Computed values

Formula	Symmetry	Case	Functional	Remark	Net spin moment of the cell [μB]	Largest spin moment on one atom [μB]
monoclinic ordered In₀.₅Ga₀.₃₇₅Al₀.₁₂₅P	Cm	neutral gallium monovacancy (site 1 of 2), simulation box of 32 atoms	GGA-PBEsol	doubtful: the moment doesn't fit the electron count, so bands are partly filled on this k-mesh	0.865	0.224